First-principles data

When an adsorbed niobium cluster of 5 atoms on clean distorted cubic TaN(100) (no chemical reaction with the support) is calculated with r2SCAN+rVV10 (remark: this method missed its lab check; rests on an intact structure that is metastable against reacting with the surface; the slab's magnetism may be an artefact; a soft, vacancy-free slab, unlike the real crystal), the flat-lying to heaped or upright conversion energy is 0.44 eV.

When the reaction O-TiF3* + H2O → O-TiF2(OH)* + HF (co-reactant's ligand exchange; following O-H* + TiF4 → O-TiF3* + HF; the grafted Ti is bonded to one O and one OH of the surface) on hydroxylated anatase TiO2(001) with 4.7 terminal OH/nm² (surface supercell of 1.28 nm²) is calculated with transition-state theory on r2SCAN+rVV10 (remark: this method missed its lab check on barriers; the products lie above the transition state), the log10(k/s⁻¹) from the adsorbed state at 300 °C is 5.6 and the log10(k/s⁻¹) from the adsorbed state at 400 °C is 6.5.